Calculated properties

- Al3Ba3P5(0001) surface in R-3c, top layer 3 Ba, then 3 P: r2SCAN+rVV10 out-of-plane displacement of outer barium atoms (positive away from the slab centre) -0.36 Å
- columbite-type magnesium metavanadate(1 1 0) surface in Pbcn, top layer O, then O and V: DFT-r2SCAN out-of-plane displacement of outer oxygen atoms (positive away from the slab centre) 0.04 Å
- SrBa2BN3(1 1 0) surface in P4/mmm, top layer SrBa2BN3, then SrBa2BN3: DFT-r2SCAN out-of-plane displacement of outer barium atoms (positive away from the slab centre) 0.11 Å, out-of-plane displacement of outer strontium atoms (positive away from the slab centre) -0.33 Å, out-of-plane displacement of outer boron atoms (positive away from the slab centre) -0.02 Å
- NaBeAs in P63/mmc, (10-10) surface, ending in half a plane of Na over BeAs: DFT-r2SCAN out-of-plane displacement of outer sodium atoms (positive away from the slab centre) 0.27 Å
- CuP15(1 -1 0) surface in P-1, top layer P, then P, P, 2 P, P and P: r2SCAN+rVV10 out-of-plane displacement of outer phosphorus atoms (positive away from the slab centre) 0.14 Å
- CrB2F8(1 1 -1) surface in C2/c, top layer F, then B: r2SCAN+U out-of-plane displacement of outer fluorine atoms (positive away from the slab centre) 0.01 Å
- CeGa2 in P6/mmm, (10-10) surface, ending in half a plane of Ce over Ga: DFT-r2SCAN out-of-plane displacement of outer cerium atoms (positive away from the slab centre) -0.09 Å
- Ag3Ca5(1 0 1) surface in I4/mcm, top layer a half layer of Ca, then Ca and Ag: DFT-r2SCAN out-of-plane displacement of outer calcium atoms (positive away from the slab centre) -0.15 Å
- Ce2CoSi3 in P6/mmm, (10-10) surface, ending in half a plane of Ce over 2 Si: DFT-r2SCAN out-of-plane displacement of outer cerium atoms (positive away from the slab centre) -0.13 Å
- Mo2WV(1 0 0) surface in Fm-3m, top layer a half layer of Mo, then VW: DFT-r2SCAN out-of-plane displacement of outer molybdenum atoms (positive away from the slab centre) -0.15 Å
- CdHo2Ge2(1 0 0) surface in P4/mbm, top layer a half layer of Cd, then Ge: DFT-r2SCAN out-of-plane displacement of outer cadmium atoms (positive away from the slab centre) -0.09 Å
- strontium pyrotantalate(1 1 0) surface in Cmcm, top layer a half layer of O, then Ta, 2 O, Ta, 2 O and Sr: DFT-r2SCAN out-of-plane displacement of outer oxygen atoms (positive away from the slab centre) 0.37 Å
- Ca2PO3N in Pnma, (100) surface, ending in O over Ca: DFT-r2SCAN out-of-plane displacement of outer oxygen atoms (positive away from the slab centre) -0.09 Å
- C7H3NO4Pb(0 1 1) surface in P21/c, top layer H (out of C2O2H3), then H (out of ONH), C, a half layer of C, PbO, ON (out of ONH), Pb, C2O2H2 (out of C2O2H3) and OH: r2SCAN+rVV10 out-of-plane displacement of outer hydrogen atoms (positive away from the slab centre) -0.35 Å
- CuZr4Si4(0 0 1) surface in C2/m, top layer ZrSi, then ZrSi and Cu: DFT-r2SCAN out-of-plane displacement of outer zirconium atoms (positive away from the slab centre) -0.09 Å, out-of-plane displacement of outer silicon atoms (positive away from the slab centre) 0.07 Å
- Cu2SrAs2(1 0 1) surface in I4/mmm, top layer As, then Cu: DFT-r2SCAN out-of-plane displacement of outer arsenic atoms (positive away from the slab centre) -0.03 Å
- Ag2GeTe2Se(1 0 0) surface in Cmc21, top layer Te, then Ag: r2SCAN+rVV10 out-of-plane displacement of outer tellurium atoms (positive away from the slab centre) 0.04 Å
- MoNa4O2N2(2 -2 1) surface in P-1, top layer Na (out of Na4MoO2), then N, Na3MoO2 (out of Na4MoO2) and N: DFT-r2SCAN out-of-plane displacement of outer sodium atoms (positive away from the slab centre) -0.29 Å
- rock-salt sodium bromide(2 1 0) surface, top layer a half layer of NaBr, then NaBr: r2SCAN+rVV10 out-of-plane displacement of outer sodium atoms (positive away from the slab centre) -0.13 Å, out-of-plane displacement of outer bromine atoms (positive away from the slab centre) 0.07 Å
- Bi2EuS4(0 0 1) surface in Pnma, top layer S, then BiS: DFT-r2SCAN out-of-plane displacement of outer sulfur atoms (positive away from the slab centre) -0.18 Å
- Cu4SrAs2(10-14) surface in R-3m, top layer Cu, then Cu and SrAs2: DFT-r2SCAN out-of-plane displacement of outer copper atoms (positive away from the slab centre) -0.47 Å
- CaNiGe in P4/nmm, (100) surface, ending in CaNiGe over CaNiGe: DFT-r2SCAN out-of-plane displacement of outer calcium atoms (positive away from the slab centre) 0.16 Å, out-of-plane displacement of outer nickel atoms (positive away from the slab centre) -0.29 Å, out-of-plane displacement of outer germanium atoms (positive away from the slab centre) 0.04 Å
- AlSrSiH(11-20) surface in P3m1, top layer AlSrSiH, then AlSrSiH: DFT-r2SCAN out-of-plane displacement of outer strontium atoms (positive away from the slab centre) 0.11 Å, out-of-plane displacement of outer aluminum atoms (positive away from the slab centre) -0.05 Å, out-of-plane displacement of outer silicon atoms (positive away from the slab centre) 0.12 Å, out-of-plane displacement of outer hydrogen atoms (positive away from the slab centre) 1.14 Å
- zinc telluride(10-11) surface in P6422, top layer a half layer of Zn, then Zn and Te: r2SCAN+rVV10 out-of-plane displacement of outer zinc atoms (positive away from the slab centre) -0.77 Å
- ReTmSr2O6(1 1 0) surface in Fm-3m, top layer 2 O, then Sr2TmReO2: DFT-r2SCAN out-of-plane displacement of outer oxygen atoms (positive away from the slab centre) -0.25 Å
- Al2Y5Sb(0 0 1) surface in I4/mcm, top layer a half layer of Sb, then 2 Y: DFT-r2SCAN out-of-plane displacement of outer antimony atoms (positive away from the slab centre) -0.27 Å
- MgSiTeO6(10-12) surface in P-31c, top layer 2 O, then O: DFT-r2SCAN out-of-plane displacement of outer oxygen atoms (positive away from the slab centre) -0.03 Å
- C14 MgCo2 in P63/mmc, (0001) surface, ending in half a plane of Co over Mg: DFT-r2SCAN out-of-plane displacement of outer cobalt atoms (positive away from the slab centre) -0.17 Å
- Ir2BaSi2(1 1 0) surface in P21/c, top layer Ba, then BaSi: DFT-r2SCAN out-of-plane displacement of outer barium atoms (positive away from the slab centre) 0.04 Å
- HfSe(0001) surface in P-6m2, top layer a half layer of Se, then Hf: DFT-r2SCAN out-of-plane displacement of outer selenium atoms (positive away from the slab centre) -0.04 Å
- BaNi2As2O8(0001) surface in R-3, top layer a half layer of Ba, then O: r2SCAN+U out-of-plane displacement of outer barium atoms (positive away from the slab centre) -0.48 Å
- Gd2OSe2 in Pnma, (001) surface, ending in Se over Gd, Gd, O, Se and Se: DFT-r2SCAN out-of-plane displacement of outer selenium atoms (positive away from the slab centre) -0.10 Å